HSE06 hybrid DFT run on interstitial-type O defect near the boundary of non-crystalline HfO2 on non-crystalline SiO2, 5.3 Å inside a-HfO2 from interface 1, coordinated by 2 O (q = +2) or 3 Hf (q = -2) (remark: one site in one model; the defect moves or rebonds away from this site; not converged with the cell's size; this method missed its lab check) finished: (0/-2) charge transition level above the a-SiO2 VBM = 2.54 eV, E_CBM(a-SiO2) − ε(0/-2) = 4.93 eV